[r2SCAN meta-GGA] MgBeGe2P4 (I-4), +2% biaxial strain in the (110) plane: lowest ω_opt(Γ) (< 0 if imaginary) = 127.4 cm^-1
[CHGNet 0.3.0 (machine-learned potential)] ordered Sn0.25Si0.75 (R-3m, rhombohedral), -3% biaxial strain in the (0001) plane: V/N = 23.3 Å^3/atom
[rVV10] Li2TeBr6 (P-31m, trigonal): E_form = -1.18 eV per atom
[PBE0] MgPb3Sn2Te6 (C2/m), at 4 GPa (remark: doubtful: the k-mesh, or the interpolation on it, may be too coarse): theoretical bandgap = 1.13 eV
[DFT (PBEsol)] KHS (potassium hydrosulfide) (P21/m, monoclinic), -1.2% biaxial strain in the (001) plane: total (electronic + ionic) dielectric constant = 6.4
[GAM] Ba4Sn2SeS7 (P1, triclinic): hole effective mass (harmonic mean over directions) = 1.071 m0
[HSE12s] YCu2GeSi (I4mm, tetragonal): V/N = 16.4 Å^3/atom
[rVV10] Pt2Br5ClI2 (Cm): V/N = 28.2 Å^3/atom